When SiH<sub>2</sub>Cl<sub>2</sub>* → SiH<sub>2</sub>Cl* + Cl* on the Si-terminated CoSi<sub>2</sub>(111) surface with 0.7 iPr-DAD/nm² preadsorbed (1.49 nm² cell, iPr-dad: 1,4-diisopropyl-1,4-diazabutadiene) is calculated with optB88-vdW//rev-vdW-DF2 (remark: the same calculation in rev-vdW-DF2 missed its lab check on clean surfaces' barriers), the activation barrier from the adsorbed reactant is 0.68 eV, the reverse activation barrier from the separately adsorbed products is 1.46 eV and the energy of the transition state relative to the gas-phase reactant is 0.12 eV. We ran RPBE//rev-vdW-DF2 on dissociation of adsorbed CuCl into Cu and Cl on the Al-terminated (001) surface of θ-CuAl<sub>2</sub> at a precoverage of 5.5 Cu per nm² (cell cross-section 1.46 nm^2) (remark: an adsorbed state may be short-lived; the layer has a lower arrangement that the search missed; the surface itself rearranges; the layer rearranges into a lower form than its reference; a lower path, on which other bonds change too, may exist) and found that its activation barrier from the adsorbed reactant is 0.22 eV. When the reaction Ru(dmbd)(CO)3* → Ru(CO)3* + dmbd* on Ru(10-15) precovered with 11.8 H per nm² (1.69 nm² cell, dmbd: 2,3-dimethylbutadiene) is calculated with RPBE//rev-vdW-DF2 (remark: an adsorbed state may be short-lived; it may split as it lands; DFT didn't follow the whole path; the reactant is unbound in this method, so this means little), the activation barrier from the adsorbed reactant is 0.84 eV. We ran optB88-vdW//rev-vdW-DF2 on Cp–SiCl bond breaking, cyclo[CH(SiCl)CHCHCHCH]* → (Cp)* + SiCl*, on Sc/Si-terminated ScSi (010) (lattice parameters c < a < b) (remark: the same calculation in rev-vdW-DF2 missed its lab check; the path may rise further; only an estimate, as no saddle converged) and found that its activation barrier from the adsorbed reactant is 0.15 eV. When the reaction HCHO* → CH2* + O* on Ir(111) precovered with 1.9 (MeCp) per nm² (1.61 nm² cell) is calculated with RPBE//rev-vdW-DF2, the activation barrier from the adsorbed reactant is 1.09 eV. We ran r2SCAN+rVV10//rev-vdW-DF2 on SiH<sub>4</sub>(ads) → SiH<sub>3</sub>(ads) + H(ads) on Mo(110) at an I precoverage of 6.2 nm⁻² (cell cross-section 1.12 nm^2) (remark: the same calculation in rev-vdW-DF2 missed its lab check on clean surfaces' barriers; the layer rearranges into a higher form than its reference, and a lower one may exist; it may split as it lands; the saddle is mainly another motion than the bond's breaking) and found that its activation barrier from the adsorbed reactant is 0.35 eV. We ran optB88-vdW//rev-vdW-DF2 on the reaction AlH3(N(CH3)3)* → AlH3* + N(CH3)3* on Al-terminated RuAl(100) precovered with 2.5 Me-amd per nm² (1.61 nm² cell, Me-amd: N,N'-dimethylacetamidinate) (remark: the same calculation in rev-vdW-DF2 missed its lab check on clean surfaces' barriers; only an estimate, as no saddle converged) and found that its activation barrier from the adsorbed reactant is 0.43 eV. We ran optB88-vdW//rev-vdW-DF2 on H loss from adsorbed CH<sub>3</sub>CH<sub>2</sub>OH to give CH<sub>3</sub>CH<sub>2</sub>O* and H* on Rh(111) after preadsorption of 1.9 C5H5 per nm² (cell cross-section 1.57 nm^2) (remark: the same calculation in rev-vdW-DF2 missed its lab check on clean surfaces' barriers) and found that its activation barrier from the adsorbed reactant is 0.67 eV and its reverse activation barrier from the separately adsorbed products is 0.80 eV. When CH<sub>3</sub>CNCH(CH<sub>2</sub>)CH<sub>2</sub>(a) → CH<sub>2</sub>CH(CH<sub>2</sub>)N(a) + CH<sub>3</sub>C(a) at the Al-terminated NiAl(100) surface is calculated with r2SCAN+rVV10//rev-vdW-DF2 (remark: the same calculation in rev-vdW-DF2 missed its lab check), the activation barrier from the adsorbed reactant is 0.67 eV. We ran rev-vdW-DF2 on SiH<sub>3</sub>Cl(ad) → SiH<sub>2</sub>Cl(ad) + H(ad) on Co/Si-terminated CoSi(100) precovered with CO at 3.4 × 10¹⁴ cm⁻² (cell cross-section 1.17 nm^2) (remark: this method missed its lab check on clean surfaces' barriers; it may split as it lands) and found that its activation barrier from the adsorbed reactant is 0.33 eV. When the surface reaction Si<sub>2</sub>H<sub>6</sub>(ads) → 2 SiH<sub>3</sub>(ads) on Si-terminated NiSi<sub>2</sub>(111) with 7.8 CO per nm² coadsorbed (cell cross-section 1.15 nm^2) is calculated with rev-vdW-DF2 (remark: this method missed its lab check on clean surfaces' barriers; the surface itself rearranges; the layer rearranges into a lower form than its reference; the layer has a lower arrangement that the search missed; counts from the reactant's rearranged layer; the top may be too high, as its layer is in a higher form than the reactant's; the layer is metastable), the activation barrier from the adsorbed reactant is 1.35 eV. We ran RPBE//rev-vdW-DF2 on AlI<sub>4</sub>* → AlI<sub>3</sub>* + I* on η2-CuAl(001) (Al/Cu-terminated, axis convention b < c < a) and found that its activation barrier from the adsorbed reactant is 0.03 eV.